pristine Pd(111), Si atom (in SiH; bonded to H, and to 3 Pd of the surface; one of 2 alike) of reacted Si2H6 (split into 2 × SiH (on Pd) and 4 × H (on Pd)), areal coverage of 0.95 per square nanometer by RPBE ΔSCF on r²SCAN+rVV10 geometries (remark: not checked against measurements; other products may be lower) → core-level Si 2p3/2 binding-energy shift (relative to Si bonded to 3 H and Si in gaseous Si2H6, after adding the adsorbate-free surface's work function) -1.89 eV
clean (0001) surface of hexagonal La2O3, Si atom (in C3H9Si; bonded to 3 C, and to O of the surface) of reacted SiHMe3 (split into C3H9Si (on O) and H (on La)), areal coverage of 0.83 per square nanometer by PBEsol ΔSCF on r²SCAN+rVV10 geometries (remark: not checked against measurements; other products may be lower; a little less sure, as it converged slowly) → core-level Si 2p3/2 binding-energy shift (relative to Si bonded to H and 3 C in gaseous SiHMe3) -0.63 eV
Si(100)-(2×1):Cl with Cl–Si–Si–Cl dimers, Si atom (in Cl2Si; bonded to 2 Cl, and to Cl and Si of the surface) of reacted SiCl2 (turned into Cl3Si (with Cl from the slab, on Si)), areal coverage of 0.85 per square nanometer by r²SCAN ΔSCF on r²SCAN+rVV10 geometries (remark: not checked against measurements; other products may be lower) → core-level Si 2p3/2 binding-energy shift (relative to Si bonded to 2 Cl in gaseous SiCl2) -1.53 eV, initial-state part of the Si 2p3/2 shift (relative to Si bonded to 2 Cl in gaseous SiCl2) 1.01 eV, final-state (screening) part of the Si 2p3/2 shift (relative to Si bonded to 2 Cl in gaseous SiCl2) -2.54 eV
bare cubic TaN(100), distorted, Si atom (bonded to 3 H and N, and to N of the surface) of intact adsorbed SiH3(NiPr2), coverage 0.65 per nm² by r²SCAN ΔSCF on r²SCAN+rVV10 geometries (remark: not checked against measurements; the thin slab distorts; the surface is metastable, as it has a lower form; the slab is probably too thin, so it may be 0.4 eV off; at best metastable, as a reacted form is lower) → core-level Si 2p3/2 binding-energy shift (relative to Si bonded to 3 H and N in gaseous SiH3(NiPr2), after adding the adsorbate-free surface's work function) -1.34 eV, initial-state part of the Si 2p3/2 shift (relative to Si bonded to 3 H and N in gaseous SiH3(NiPr2), after adding the adsorbate-free surface's work function) 1.44 eV, final-state (screening) part of the Si 2p3/2 shift (relative to Si bonded to 3 H and N in gaseous SiH3(NiPr2), after adding the adsorbate-free surface's work function) -2.78 eV